Simulation summary

When TiSi₂C₂Sn [P3m1] is calculated with DFT-PBE (remark: doubtful: it includes the strain energy of another functional's geometry), the formation energy is 0.5 eV/atom.

When MoReTe₄ [P6̄m2] is calculated with DFT-r2SCAN (remark: doubtful: it includes the strain energy of another functional's geometry), the formation energy is 0.0 eV/atom.

We ran DFT (LDA) on TaAl [Pm-3m] and found that its formation energy is 0.1 eV/atom. In the lab, TaAl (phase not stated) shows a formation enthalpy of -19.2 kcal/mol (298 K).

When CsCl-type PtMn is calculated with DFT-PBEsol (remark: not the ground state; doubtful), the formation energy is -0.2 eV/atom.

When GaAl₂PAs₂ [P3m1] is calculated with DFT-PBE, the formation energy is -0.5 eV/atom.

We ran DFT-r2SCAN on NbZr₃O₈ [I4/mmm] (remark: doubtful: it includes the strain energy of another functional's geometry) and found that its formation energy is -3.4 eV/atom.

We ran SevenNet-l3i5 (machine-learned potential) on PbSi₄C₅ [I4̄] and found that its formation energy is 0.2 eV/atom.

We ran optB88-vdW on Ca2WMoO8 [C2] (remark: doubtful: it includes the strain energy of another functional's geometry) and found that its formation energy is -2.9 eV/atom.